DFT results

crystal & space group & case & functional & remark & result \\
\hline
AlInPSb & P3m1, no. 156 & - & r²SCAN & - & atomic volume 27.5 Å³/atom \\
AlIn3SbP2As & Ima2, no. 46 & -1% biaxial strain parallel to (001) & CHGNet 0.3.0 (machine-learned potential) & - & atomic volume 27.3 Å³/atom \\
C2H6Mg & P21/c, no. 14 & - & rVV10 & - & atomic volume 8.6 Å³/atom \\
NbCs3O4 & Imm2, no. 44 & -1.5% biaxial strain parallel to (001) & PET-OMAD-S (machine-learned potential) & - & atomic volume 25.0 Å³/atom \\
scheelite WSrO4 & I41/a, no. 88 & -3.6% biaxial strain parallel to (110) & WC & - & calculated bandgap energy 4.28 eV \\
Zr2Sn & P63/mmc & - & MS2 & doubtful: it includes the strain energy of another functional's geometry & ΔH_f -0.60 eV per atom \\
Zn4Ag5Ta & P4/mmm, no. 123 & - & HSEsol & - & calculated bandgap energy 0.00 eV \\
Lu2Zn3Si & Fmmm & - & HSE06 & - & atomic volume 18.8 Å³/atom \\
BiIrCa2O6 & P-1, no. 2 & constrained to the Sr2IrBiO6 lattice & PBEsol & - & avg. NN distance r_NN 2.088 Å; average distance from the Ca site to its 5 nearest neighbors 2.394 Å \\
MoW9Ta2 & P-3m1, no. 164 & +0.8% biaxial strain parallel to (11-20) & PET-OMAD-S (machine-learned potential) & - & E_strain 2.647 meV per atom; average of the two in-plane principal stresses (tension taken as positive) 3.256 GPa \\
Mo5TaTi2 & P4/mmm, no. 123 & - & OFR2 & doubtful: it includes the strain energy of another functional's geometry & ΔH_f -0.10 eV per atom \\
MgYRh2Ge2 & P-3m1 & - & HSE06 & - & C33 163.2 GPa; C44 59.71 GPa; Poisson's ratio (Voigt–Reuss–Hill average) 0.281; longitudinal wave speed c_L in a polycrystal 5.117 km s⁻¹; isotropic aggregate V_S 2.825 km s⁻¹; Debye temperature from elastic wave velocities 362.1 K \\
Cr4AgZnS8 & F-43m & - & PBEsol & - & atomic volume 17.5 Å³/atom \\
Mo3WS7Te & Pm, no. 6 & - & rev-vdW-DF2 & - & ΔH_f -0.90 eV per atom \\
SnHgSrBa & F-43m, no. 216 & - & PET-OMAD-S (machine-learned potential) & - & atomic volume 33.5 Å³/atom \\
Ag2Sr2PSb & P-6m2, no. 187 & +3% biaxial strain parallel to (10-10) & HSE06 & - & atomic volume 27.3 Å³/atom \\